Calculated properties

Ba-Au-Pb compound BaAuPb<sub>3</sub> in I4mm / HSE06 (remark: without LO-TO splitting) / highest zone-center phonon frequency 122 cm-1
cadmium zinc sulfide (CdZn<sub>4</sub>S<sub>5</sub>) in R3m / HSE06 (remark: without LO-TO splitting) / highest zone-center phonon frequency 344 cm-1
B<sub>3</sub>Al<sub>2</sub>N<sub>3</sub>P<sub>2</sub> in R3m / PET-OMat-S (machine-learned potential) (remark: without LO-TO splitting) / highest zone-center phonon frequency 945 cm-1
Sc-Ru-Pt compound Sc<sub>3</sub>Ru<sub>2</sub>Pt in Cmmm / PBEsol (remark: without LO-TO splitting) / highest zone-center phonon frequency 281 cm-1
BaPtTe in P-6m2 / PET-OMat-S (machine-learned potential) (remark: without LO-TO splitting) / highest zone-center phonon frequency 123 cm-1
Ta-Pt compound Ta<sub>5</sub>Pt in Cmmm / MACE-MPA-0 (machine-learned potential) (remark: without LO-TO splitting) / highest zone-center phonon frequency 148 cm-1
Ti-Cr compound TiCr<sub>3</sub> in Immm / MACE-MPA-0 (machine-learned potential) (remark: without LO-TO splitting) / highest zone-center phonon frequency 246 cm-1
Ti-Pd-Pt compound Ti<sub>6</sub>PdPt in Pm-3, +2.25% biaxial strain in (110), no Poisson relaxation / r²SCAN (remark: without LO-TO splitting) / highest zone-center phonon frequency 283 cm-1
K2CdSnO4 in I-4 / r²SCAN+D3(BJ)-ATM (remark: without LO-TO splitting) / highest zone-center phonon frequency 672 cm-1
Li<sub>2</sub>GeTe<sub>3</sub> in Imm2 / PBEsol (remark: without LO-TO splitting) / highest zone-center phonon frequency 342 cm-1
WVS3Te in P3m1 / HSE06+D3(BJ) (remark: without LO-TO splitting) / highest zone-center phonon frequency 460 cm-1
Zr-Mo-Ir compound Zr<sub>2</sub>Mo<sub>3</sub>Ir in R-3m / HSE06 (remark: without LO-TO splitting) / highest zone-center phonon frequency 299 cm-1